DFT results

Within HSE06 on r²SCAN geometries, an O atom (bonded to 4 In at 2.12 to 2.50 Å) in amorphous indium gallium zinc oxide with an atomic ratio of In:Ga:Zn = 3:2:1 (non-defective cell, melt-quench realization 6) (remark: such values missed their lab check; a learned potential made the glass) is found to have a quadrupole coupling C_Q of ¹⁷O of 4.10 MHz.

An O atom (bonded to 1 In and 2 Ga; 3.04 Å from the defect) at an O vacancy holding one H (charge -1; as H on metal; the missing O was bonded to 1 In and 2 Ga; nearest metals Ga at 1.8 Å, Ga at 2.0 Å, In at 2.4 Å, Ga at 2.8 Å and In at 3.1 Å) in amorphous indium-gallium oxide (2:1 In:Ga) was studied in r2SCAN meta-GGA (remark: such values missed their lab check; a learned potential made the glass; it may ionize in a larger cell; metals trap two of the electrons, and in HSE06 such forms are almost never as stable as charge +1), where its quadrupole coupling C_Q of ¹⁷O equals 5.15 MHz and its field-gradient asymmetry η equals 0.54.

Within LAK on r²SCAN geometries, an O atom (bonded to 1 In and 3 Ga; to 1 In and 2 Ga without the defect; 2.38 Å from the defect) at an O vacancy (charge 0; the missing O was bonded to 2 In and 2 Ga; nearest metals Ga at 1.0 Å, Ga at 2.2 Å, In at 2.2 Å, In at 2.8 Å and Ga at 3.2 Å) in amorphous In-Ga oxide (In:Ga = 1:5) (remark: such values missed their lab check; a learned potential made the glass) is found to have a quadrupole coupling C_Q of ¹⁷O of -2.69 MHz.

Within r2SCAN meta-GGA, an O atom (bonded to 1 Ga and 2 Zn; 3.32 Å from the defect) at an O vacancy (charge +2; the missing O was bonded to 1 Ga and 3 Zn; nearest metals Ga at 2.1 Å, Zn at 2.2 Å, Zn at 2.3 Å, Zn at 2.4 Å and Zn at 3.7 Å) in amorphous gallium-zinc oxide (1:1 Ga:Zn) (remark: such values missed their lab check; a learned potential made the glass) is found to have a quadrupole coupling C_Q of ¹⁷O of 3.16 MHz and a field-gradient asymmetry η of 0.51.

Within r2SCAN meta-GGA, an O atom (bonded to 2 In, 1 Ga and 1 Zn; 3.82 Å from the defect) at interstitial H (charge +1; as a hydroxyl; nearest metals Zn at 2.4 Å, In at 2.5 Å, Zn at 2.7 Å, In at 2.7 Å and Ga at 3.0 Å) in amorphous indium gallium zinc oxide with an atomic ratio of In:Ga:Zn = 2:1:3 (remark: such values missed their lab check; a learned potential made the glass; includes a lasting rearrangement of the glass) is found to have a quadrupole coupling C_Q of ¹⁷O of 3.60 MHz and a field-gradient asymmetry η of 0.76.

An O atom (bonded to 3 Ga; 3.77 Å from the defect) at interstitial H (charge +1; as a hydroxyl; nearest metals Ga at 2.3 Å, Zn at 2.3 Å, Ga at 2.6 Å, Ga at 2.7 Å and Ga at 2.8 Å) in amorphous gallium-zinc oxide (5:1 Ga:Zn) was studied in LAK on r²SCAN geometries (remark: such values missed their lab check; a learned potential made the glass; includes a lasting rearrangement of the glass), where its quadrupole coupling C_Q of ¹⁷O equals 5.37 MHz.

Within HSE06 on r²SCAN geometries, an O atom (bonded to 2 Ga and 2 Zn at 1.85 to 2.15 Å) in amorphous gallium-zinc oxide (2:1 Ga:Zn) (non-defective cell, melt-quench realization 3) (remark: such values missed their lab check; a learned potential made the glass) is found to have a quadrupole coupling C_Q of ¹⁷O of -2.65 MHz.

An O atom (bonded to 1 In and 2 Ga; 2.89 Å from the defect) at interstitial H (charge -1; as H on metal; nearest metals Ga at 1.6 Å, Zn at 1.8 Å, Ga at 2.8 Å, Ga at 2.9 Å and Ga at 3.0 Å) in amorphous indium gallium zinc oxide with an atomic ratio of In:Ga:Zn = 1:4:1 was studied in r2SCAN meta-GGA (remark: such values missed their lab check; a learned potential made the glass; usually not the lowest form at this charge), where its quadrupole coupling C_Q of ¹⁷O equals 5.77 MHz and its field-gradient asymmetry η equals 0.13.

An O atom (bonded to 1 In, 1 Ga and 1 Zn; 3.67 Å from the defect) at an O vacancy (charge +2; the missing O was bonded to 1 In and 2 Ga; nearest metals In at 1.9 Å, Ga at 2.5 Å, Ga at 2.6 Å, Ga at 3.0 Å and Ga at 3.3 Å) in amorphous indium gallium zinc oxide with an atomic ratio of In:Ga:Zn = 2:3:1 was studied in LAK on r²SCAN geometries (remark: such values missed their lab check; a learned potential made the glass), where its quadrupole coupling C_Q of ¹⁷O equals 4.57 MHz.

Within LAK on r²SCAN geometries, an O atom (bonded to 3 In and 1 Zn; 2.95 Å from the defect) at interstitial H (charge -1; as a hydroxyl; nearest metals Zn at 2.3 Å, Zn at 2.5 Å, In at 2.6 Å, In at 2.6 Å and In at 2.8 Å) in amorphous In-Zn oxide (In:Zn = 1:2) (remark: such values missed their lab check; a learned potential made the glass; it may ionize in a larger cell; metals trap two of the electrons, and in HSE06 such forms are almost never as stable as charge +1; includes a lasting rearrangement of the glass) is found to have a quadrupole coupling C_Q of ¹⁷O of 1.43 MHz.